DFT results

Task: estimate the DFT-r2SCAN result for the (0001) surface of NdAu3Al7 (space group R-3c) (ending in half a plane of Nd over 3 Al).
Answer: specific surface energy 1.64 J/m^2

Task: estimate the DFT-r2SCAN result for the (10-11) HKNO2P surface (space group R-3) (O-terminated, with KO beneath).
Answer: specific surface energy 0.38 J/m^2

Q: What does DFT-r2SCAN give for the (110) Mo3NPd2 surface (space group P4132) (terminated by 2 Mo, with 2 Pd beneath)?
A: The specific surface energy is 2.61 J/m^2.

Q: What does DFT-r2SCAN give for the (101) B4Ba2O11Sc2 surface (space group C2/c) (terminated by half a layer of ScO2, with BO beneath)?
A: The specific surface energy is 1.18 J/m^2.

Q: What does DFT-r2SCAN give for the (10-10) PdSnY surface (space group P-62m) (terminated by half a layer of PdSnY, with Sn beneath)?
A: The specific surface energy is 1.27 J/m^2.

Q: What does DFT-r2SCAN give for the (10-11) NiAs-type SeTi surface (space group P63/mmc) (terminated by half a layer of Ti, with Se beneath)?
A: The specific surface energy is 0.86 J/m^2.

Task: estimate the DFT-r2SCAN result for the (11-1) surface of M-type LuTaO4 (space group C2/c) (ending in O over Lu).
Answer: specific surface energy 1.39 J/m^2

Task: estimate the DFT-r2SCAN result for the (100) surface of YIrO4 (space group P21/c) (ending in O over Y, O and IrO).
Answer: specific surface energy 1.11 J/m^2

Q: What does r²SCAN+U give for the (-111) surface of Ca2Fe3O8 (space group P-1) (ending in O over O and O)?
A: The specific surface energy is 0.60 J/m^2.

Task: estimate the r²SCAN+rVV10 result for the (100) Ba2HoInSe5 surface (space group Cmc21) (terminated by half a layer of Ba2HoInSe5, with Ba2HoInSe5 beneath).
Answer: specific surface energy 0.84 J/m^2

Q: What does DFT-r2SCAN give for the (001) surface of Ti3CN2 (space group Immm) (ending in TiN over TiC)?
A: The specific surface energy is 2.86 J/m^2.

Q: What does DFT-r2SCAN give for the (110) CdS2Zn surface (space group Pmc21) (CdS2Zn-terminated, with CdS2Zn beneath)?
A: The specific surface energy is 0.44 J/m^2.